tetragonal mercury cadmium zinc telluride (Hg₂Cd₂ZnTe₅) in I4̄m2 was studied in r2SCAN+rVV10, where its elastic shear modulus equals 15 GPa and its elastic modulus (E) equals 40 GPa. Within r²SCAN, an orthorhombic intermetallic TaW₃(010) slab in Immm is found to have a work function of 4.8 eV. Within r2SCAN+rVV10, beta-As₂Te₃ in R3̄m is found to have a calculated energy gap of 0.3 eV. As measured, As2Te3 (amorphous) has an optical gap of 0.82 eV (298 K, Tauc extrapolation, quadratic law, optical absorption). orthorhombic manganese cobalt arsenide (MnCoAs) in Pnma was studied in r²SCAN, where its elastic shear modulus equals 67 GPa and its elastic modulus (E) equals 161 GPa. an orthorhombic intermetallic Sc₆Ni₂Rh(101) slab in Immm (ISPIN = 1) was studied in r²SCAN, where its work function equals 3.6 eV. triclinic BaSrSi₄O₄N₄ in P1 was studied in HSE, where its V/N equals 13 Å3/atom. monoclinic silver fluoride (Ag₃F₅) in P2₁/m was studied in TASK, where its calculated TASK lowest direct band gap minus fundamental band gap equals 0.03 eV. Within r²SCAN, the (101̄1) face of hexagonal vanadium iron antimonide (VFeSb) in P6₃/mmc is found to have a surface energy σ of 0.7 J/m².